With Stillinger-Weber (force field), we obtain for ordered Zn0.25Hg0.75S0.5Se0.5 (space group C2) a bulk modulus B of 64 GPa.

With optPBE-vdW, we obtain for Al2GaB2N5 (space group Imm2) a bulk modulus B of 233 GPa.

Calculations on AuAgNa6O2 (space group P-6m2) with SevenNet-0 (machine-learned potential) yield a bulk modulus B of 16 GPa.

Calculations on CdCu2SiS4 (space group I-42m) with MACE-MPA-0+D3(BJ) (machine-learned potential) yield a bulk modulus B of 80 GPa.

Calculations on Pt2SnNbSe8 (space group P2/m) with rVV10 yield a bulk modulus B of 42 GPa.

With PET-OMat-S (machine-learned potential), we obtain for VNb4CN4 (space group P-6m2) a bulk modulus B of 301 GPa.

Calculations on ordered Mg0.25Zn0.25Cd0.5Se (space group Cm) with DFT (PBEsol) yield a bulk modulus B of 53 GPa.

With SevenNet-l3i5 (machine-learned potential), we obtain for Al4Ni3Ag (space group Cmmm) (remark: doubtful: it relaxed to a cell whose proportions differ from the given one's by over 8%) a bulk modulus B of 155 GPa.

With DFT (PBEsol), we obtain for Rh6NbV (space group P4/mmm) a bulk modulus B of 285 GPa.

Calculations on ordered In0.8Ga0.2P0.2As0.8 (space group R3m) with DFT (PBEsol) yield a bulk modulus B of 59 GPa.

With MACE-MPA-0 (machine-learned potential), we obtain for CuAgCa (space group P4/nmm) a bulk modulus B of 44 GPa.

Calculations on BiMgSbF12 (space group P1) with PET-MAD-S 1.6+D3(BJ) (machine-learned potential) yield a bulk modulus B of 25 GPa.

With PET-OMAD-S (machine-learned potential), we obtain for anti-Ruddlesden–Popper Ca4As2O (space group I4/mmm) a bulk modulus B of 59 GPa.

With r2SCAN meta-GGA, we obtain for Li2MgGeTe4 (space group I-4) a bulk modulus B of 27 GPa.

With MACE-MPA-0+D3(BJ) (machine-learned potential), we obtain for ordered Cs0.5Li0.5CuBr2 (space group I222) a bulk modulus B of 12 GPa.

With MACE-MPA-0 (machine-learned potential), we obtain for GaTi6O (space group R-3) a bulk modulus B of 130 GPa.